First-principles data

H-covered Ge(111) with one adatom bound to each topmost Ge, etch step (*Ge)GeHCl2 + HCl(g) → *GeH + GeHCl3(g) (HCl breaking the last Ge-Ge back bond), periodic slab with a lateral area of 1.25 nm²
functional: transition-state theory on HSE06-D3(BJ)//r2SCAN+rVV10 with a ωB97M-V cluster correction
remark: r2SCAN+rVV10 missed its lab check on barriers; a lower path may exist
log10 of the rate of crossing the barrier in s⁻¹ (from the gas at 1 Torr, per free site, 25 °C): -29.6
log10 of the rate of crossing the barrier in s⁻¹ (from the gas at 1 Torr, per free site, 250 °C): -15.7
log10 of the rate of crossing the barrier in s⁻¹ (from the gas at 1 Torr, per free site, 600 °C): -8.1
log10 of the rate constant of crossing the barrier in s⁻¹ (from the adsorbed state, 25 °C): -25.0
log10 of the rate constant of crossing the barrier in s⁻¹ (from the adsorbed state, 250 °C): -9.6
log10 of the rate constant of crossing the barrier in s⁻¹ (from the adsorbed state, 600 °C): -1.4

COOH adsorbed on Mo(321) precovered with 5.4 I per nm², 1.11 nm² cell
functional: rev-vdW-DF2
net Bader charge on the adsorbate: -0.89 e
work function change on adsorption: 0.16 eV
highest harmonic wavenumber of the adsorbate: 3495 cm-1

unpassivated monoclinic HfO2(-111) surface, reaction SiCl4 → SiCl3* + Cl* (dissociative adsorption), 1.31 nm² slab cell
functional: RPBE//r2SCAN+rVV10
remark: not checked against measurements
adsorption energy before reaction (negative if bound): -0.02 eV
reaction energy (from the separated reactants to the product): -0.91 eV
reaction energy (from the separated reactants to the product, at the best site found): -0.97 eV

the gas-phase dissociative ionization e⁻ + Si(NMe2)(OH) → Si(OH) + NMe2⁺ (rearranged) + 2 e⁻
functional: CCSD(T)//ωB97X-D3(BJ)
remark: not checked against measurements
thermochemical threshold energy at 0 K: 9.79 eV

gas-phase dissociation TeMe(SMe)⁺ → TeMe + SMe⁺ (rearranged)
functional: ωB97M-V//ωB97X-D3(BJ)
remark: not checked against measurements
dissociation energy at 0 K: 2.28 eV

rutile GeO2 (P42/mnm) with Zr on 4.17% of the Ge sites (1.5×10²¹ cm⁻³), periodic array of neutral dopants, at the undoped r2SCAN lattice, no spin-orbit coupling
functional: LAK on r2SCAN geometries
remark: the same calculation in HSE06 missed its lab check
theoretical change in the band gap on doping (between the host-like band edges): 0.240 eV

clean GaN(10-10) surface, C atom (bonded to 3 H and N; one of 8 alike) of intact adsorbed Sn(NMe2)4, areal coverage of 1.01 per square nanometer
functional: r2SCAN on r2SCAN+rVV10 geometries
Bader charge of C (ground state): 0.42 e
Bader charge of C (with the core hole, counting its charge): -0.74 e
adsorbate's gain of Bader electrons with the core hole (which overstates the charge transfer): 0.20
range of the initial-state C 1s shifts over the like atoms (highest less lowest): 0.57 eV

the reaction Si(CH3)(OC(CH3)(CHC(CH3)(O)))* → SiOC(CH3)(CHC(CH3)(O))* + CH3* on Pt(111)
functional: RPBE//rev-vdW-DF2
remark: not checked against measurements
reaction energy (each species adsorbed separately): 0.72 eV

amorphous GaZnO_x (Ga/Zn = 2/1), O atom (bonded to 2 Ga and 1 Zn; 3.31 Å from the defect) at an O vacancy holding two H (charge 0; as two H on metals; the missing O was bonded to 2 Ga and 2 Zn; nearest metals Ga at 2.2 Å, Ga at 2.4 Å, Zn at 2.5 Å, Zn at 2.6 Å and Ga at 3.6 Å)
functional: HSE06 on r2SCAN geometries
remark: such values missed their lab check; a learned potential made the glass
quadrupole coupling C_Q of ¹⁷O: 5.04 MHz

SiH3CH3* → CH3* + SiH3* step on Si-terminated C54 TiSi2(111) at a pre-coverage of 8.8 Si nm⁻², simulation cell of 1.36 nm² in the surface plane
functional: r2SCAN+rVV10//rev-vdW-DF2
remark: the same calculation in rev-vdW-DF2 missed its lab check on clean surfaces' barriers
activation barrier from the adsorbed reactant: 1.62 eV
reverse activation barrier from the separately adsorbed products: 2.40 eV
energy of the transition state relative to the gas-phase reactant: 1.34 eV

amorphous InGaO_x (In/Ga = 1/2), In atom (bonded to 6 O; to 5 O without the defect; 2.01 Å from the defect) at an O vacancy with two H 3.5 and 4.1 Å away (charge 0; as two H on metals; the missing O was bonded to 1 In and 2 Ga; the metals nearest to the vacant site are Ga at 2.0 Å, In at 2.0 Å, Ga at 2.3 Å, In at 3.0 Å and In at 3.5 Å)
functional: HSE06 on r2SCAN geometries
remark: such values missed their lab check, which had only other elements; a learned potential made the glass
quadrupole coupling C_Q of ¹¹⁵In: -273 MHz

polar orthorhombic (Pca21) ZrO2 with Y on 6.25% of the cation sites and W on 3.12% of the cation sites, 0 GPa, Zr29Y2WO64 quasirandom supercell, single configuration
functional: HSE06
remark: not checked against measurements
mean optical permittivity: 4.68